[ωB97M-V//ωB97X-D3(BJ)] reactant complex (RC) for the ligand-exchange reaction MoBr4 + SiCl4 → MoBr3Cl + SiBrCl3 in the gas phase, triplet (remark: not checked against measurements): enthalpy at 298 K relative to the separated reactants = -11.1 kJ/mol
[DFT-r2SCAN] amorphous gallium zinc oxide with an atomic Ga:Zn ratio of 1:2, O atom (of those within 4 Å) whose 1s level changes most at an O vacancy holding two H (charge 0) (remark: such values missed their lab check; a learned potential made the glass; some sites include a lasting rearrangement of the glass): size of the quadrupole coupling C_Q of ¹⁷O (mean over 7 sites) = 3.28 MHz, size of the quadrupole coupling C_Q of ¹⁷O (lowest of 7 sites) = 1.89 MHz, size of the quadrupole coupling C_Q of ¹⁷O (highest of 7 sites) = 4.77 MHz, scatter (1σ) of the size of the quadrupole coupling C_Q of ¹⁷O (over 7 sites) = 1.03 MHz
[DFT-HSE06] rutile SnO2 (P42/mnm), Os on Sn's site, net spin 0 μB at charge +2 and 1 μB at charge +1, in a metastable form at charge +1 (remark: a lower electronic state was found; such values missed their lab check): relaxation energy (charge +2, from the geometry of charge +1) = 0.77 eV, Huang Rhys factor (charge +2, from the geometry of charge +1) = 16, effective phonon energy (charge +2, along the +2/+1 configuration coordinate) = 40 meV, relaxation energy (charge +1, from the geometry of charge +2) = 0.78 eV, Huang Rhys factor (charge +1, from the geometry of charge +2) = 16, effective phonon energy (charge +1, along the +2/+1 configuration coordinate) = 41 meV
[LAK on r2SCAN geometries] amorphous indium zinc oxide with an atomic In:Zn ratio of 1:5, O atom (bonded to 2 In and 2 Zn; 3.89 Å from the defect) at interstitial H (charge -1; as a hydroxyl; nearest metals Zn at 2.4 Å, Zn at 2.4 Å, In at 2.6 Å, Zn at 2.7 Å and In at 2.9 Å) (remark: such values missed their lab check; a learned potential made the glass; it may ionize in a larger cell; metals trap two of the electrons, and in HSE06 such forms are almost never as stable as charge +1): quadrupole coupling C_Q of ¹⁷O = 4.51 MHz
[DFT-r2SCAN] β-Ga2O3 (C2/m), Be on Ga's site next to a vacancy of O, on the Ga site with 6 O neighbours at a mean 2.00 Å and the O site with 3 Ga neighbours at a mean 1.87 Å, net spin 1 μB at charge 0 and 0 μB at charge -1, in a metastable form at charge 0 (remark: one charge is never the lowest (negative U); the host also self-traps holes; such barriers missed their lab check, and real ones can be far lower): Marcus capture barrier (hole capture at charge -1) = 0.02 eV
[r2SCAN+rVV10] adsorbate-free Ir(111), band of the Ti-N stretch of N bonded to two C and Ti (one mode per cell) at the reacting site after the step Ti(NMe2)4 → Ti(NMe2)3* + NMe2*, 1.0 nm² cell (remark: the product may have lower forms): mean length of the stretching bonds = 1.920 Å, Cartesian force constant between the bond's two atoms (along the bond) = 15.4 eV/Å², share of the named motion in the band = 40 %
[RPBE on r2SCAN geometries] RhSi (Pnma, no. 62), Ru atom occupying a Rh lattice site (Ru_Rh) (remark: not checked against measurements): solution energy (against bulk Ru and bulk Rh) = 0.49 eV
[harmonic transition-state theory on rev-vdW-DF2] the reaction Mo(cyclo[CCHCHCHCH])(CO)2(NO)* → Mo(CO)2(NO)* + cyclo[CCHCHCHCH]* on Mo(321) (remark: this method missed its lab check on barriers): log10 of the backward rate constant in s⁻¹ (300 °C, per site at unit coverages) = -2.6
[DFT-HSE06] HfSiO4 (I41/amd), Pt on Si's site: emission width at 300 K (electron capture at charge 0) = 0.85 eV
[rev-vdW-DF2] bare Ta(110), ordered monolayer of the alkyne C8H6 (R-C≡CH → RCC* + ½ H2, R = phenyl), 4.35 molecules per nm², 2 per cell (remark: this kind of calculation missed its lab check; such changes were mostly too negative): change in work function on coating = -0.80 eV
[HSE06 on r2SCAN geometries] amorphous In-Zn oxide (In:Zn = 1:2), O atom (bonded to 2 In and 2 Zn at 2.03 to 2.24 Å), defect-free, quenched sample 5 (remark: such values missed their lab check; a learned potential made the glass): quadrupole coupling C_Q of ¹⁷O = 4.34 MHz
[DFT-r2SCAN] fluorine-terminated silicon (111) surface with one F on each topmost atom, recoil ejection of Si from the surface, kick along the outward normal to the Si atom, which has 4 Si-Si bonds to the surface and lies 2.36 Å below the highest atom, 1.15 nm² cell at 0 K: mean length of its Si-Si bonds to the surface (before the kick) = 2.34 Å
[DFT-PBEsol] a-SiO2 (4.1 OH/nm²), band of the O-H stretch of hydrogen-bonded OH bonded to Si (the 3rd highest in wavenumber of 3 such; one mode per cell) at the reacting site before the step O-H* + (O)2Hf(NEtMe)2* → (O)3Hf(NEtMe)* + HNEtMe (earlier: Hf(NEtMe)4 binds at O-H and loses NEtMe as HNEtMe, then the grafted group loses NEtMe as HNEtMe to another O-H), 1.5 nm² cell (remark: not checked against measurements; one small patch, and a learned potential made the glass; rough, from few k-points): infrared intensity (per cell, summed over both in-plane directions) = 2300 km/mol
[r2SCAN+rVV10] hydroxylated (-111)-oriented monoclinic HfO2 surface with 2.3 × 10¹⁴ terminal and 2.3 × 10¹⁴ bridging OH per cm², band of the skeletal bend at N bonded to two C, Hf and Si (mixed with the skeletal bend at Si bonded to two C, N and O; Hf-O stretch of O bonded to Hf and Si; one mode per cell) at the reacting site after the step O-H* + SiMe2(NMe2)2 → O-SiMe2(NMe2)* + HNMe2, 1.3 nm² cell (remark: such values missed their lab check in r2SCAN+rVV10; the product may have lower forms): harmonic wavenumber = 470 cm-1, harmonic wavenumber with D in place of H = 405 cm-1
[rev-vdW-DF2] gaseous Al2(C8H18As)2(Et)4 (C8H18As has SMILES CC(C)(C)[As-]C(C)(C)C), from the crystal with space group P2/c, 2 formula units per primitive cell, hypothetical packing copied from the In analogue: dipole moment = 0.16 D, mean Al-C bond length = 2.002 Å, mean Al-As bond length = 2.587 Å
[LC-ωPBE-D3(BJ)/SMD//B3LYP-D4] aqueous cleavage of the Si-H bond of SiH-H on an edge of a ten-atom cage cut from silicon and capped with H, as on a (100) face (a cluster model of silicon) by OH⁻ with N(CH3)4⁺, 3 further explicit waters, etchant at 1 mol/L, its parts already together, associative path (remark: this method missed its lab check; in ωB97M-V/SMD it lies below a neighboring minimum, so is no barrier from that side): Gibbs energy of the third transition state relative to the separated reactants (H transfer, 25 °C) = 47.8 kJ/mol
[G0W0@ωB97X-D3(BJ)//ωB97X-D3(BJ)] gaseous Sn(allyl)2, name: bis(allyl)tin (remark: not checked against measurements): binding energy of occupied level 2 (counted from the highest, with levels of like energy grouped) = 8.6 eV, binding energy of occupied level 3 (counted from the highest, with levels of like energy grouped) = 9.7 eV, binding energy of occupied level 4 (counted from the highest, with levels of like energy grouped) = 11.0 eV, binding energy of occupied level 5 (counted from the highest, with levels of like energy grouped) = 12.3 eV, binding energy of occupied level 6 (counted from the highest, with levels of like energy grouped) = 13.1 eV, binding energy of occupied level 7 (counted from the highest, with levels of like energy grouped) = 13.5 eV
[r2SCAN+rVV10] cation-codoped polar orthorhombic ZrO2 containing Al (3.12% of cation sites) and V (3.12% of cation sites), stress-free, one quasi-random Zr30AlVO64 cell: volume per cation site = 33.79 Å³, mean polar displacement of the anions from their fluorite sites = 0.246 Å
[r2SCAN ΔSCF on r2SCAN+rVV10 geometries] hydroxylated MgO(111), with 13.1 bridging OH per nm², C atom (bonded to 3 H and Ga; one of 3 alike) of intact adsorbed GaMe3, coverage 1.09 per nm² (remark: not checked against measurements): core-level C 1s binding-energy shift (relative to C bonded to 3 H and Ga in gaseous GaMe3) = -2.73 eV, initial-state part of the C 1s shift (relative to C bonded to 3 H and Ga in gaseous GaMe3) = -1.83 eV, final-state (screening) part of the C 1s shift (relative to C bonded to 3 H and Ga in gaseous GaMe3) = -0.90 eV
[harmonic transition-state theory on rev-vdW-DF2] CF3C(O)2CC(CF3)O(a) → CC(CF3)O(a) + CF3C(O)O(a) on the rhodium (100) surface (remark: this method missed its lab check on barriers): log10 of the forward rate constant in s⁻¹ (200 °C) = 6.6, log10 of the forward rate constant in s⁻¹ (300 °C) = 7.8, log10 of the forward rate constant in s⁻¹ (400 °C) = 8.7, log10 of the backward rate constant in s⁻¹ (300 °C, per site at unit coverages) = -0.2
[DFT-HSE06] cubic diamond (C), pair made of a substitutional Si impurity and a H interstitial defect (Si_C–H_i), net spin 1 μB at charge 0 and 0 μB at charge -1, in a metastable form at charge 0 (remark: the pair isn't bound at some charges; such values missed their lab check): relaxation energy (charge 0, from the geometry of charge -1) = 0.39 eV, Huang Rhys factor (charge 0, from the geometry of charge -1) = 4.9, effective phonon energy (charge 0, along the 0/-1 configuration coordinate) = 79 meV, relaxation energy (charge -1, from the geometry of charge 0) = 0.38 eV, Huang Rhys factor (charge -1, from the geometry of charge 0) = 4.3, effective phonon energy (charge -1, along the 0/-1 configuration coordinate) = 86 meV
[LAK with a full core hole on r2SCAN geometries] amorphous gallium zinc oxide with an atomic Ga:Zn ratio of 1:1, O atom (of a hydroxyl; neighbours Ga at 1.90 Å (which has 4 O), Zn at 2.14 Å (4 O), Zn at 2.33 Å (4 O); H at 0.989 Å; 0.99 Å from the defect) at interstitial H (charge +1; as a hydroxyl; nearest metals Ga at 2.4 Å, Ga at 2.6 Å, Zn at 2.6 Å, Zn at 2.6 Å and Zn at 2.6 Å), 1 eV broadening, energy scale calibrated to ZnO's measured peak (remark: not checked against measurements; a learned potential made the glass; includes a lasting rearrangement of the glass): peak cross-section of the O K-edge absorption (the only peak) = 1.44 Mb
[rev-vdW-DF2] the reaction H2* → 2 H* on Ni/Si-terminated NiSi(111) precovered with 1.9 (EtCp) per nm², 1.54 nm² cell (remark: not checked against measurements): reaction energy (each species adsorbed separately) = -1.11 eV
[DFT-HSE06] Si substituting for C close to the interface between SiO2 and 4H-SiC(11-20), 0.5 Å into the 4H-SiC from interface 1, at a site bonded to 4 Si (remark: one site in one model; a metastable level; includes a wider rearrangement of the stack; involves a charge that breaks a bond of the interface's own; this method missed its lab check; includes rebonding): vertical level above valence band of 4H-SiC (charge +2 to +1) = 1.82 eV, relaxation energy after the vertical transition (charge +2 to +1) = 0.93 eV, vertical level above valence band of 4H-SiC (charge +1 to +2) = -0.12 eV, relaxation energy after the vertical transition (charge +1 to +2) = 1.00 eV, mass-weighted displacement ΔQ between the charge states (+2/+1) = 14.0 amu^½ Å